When MgHf₄N₂Te in P6̄m2 is calculated with r2SCAN, the formation energy is -1.03 eV per atom.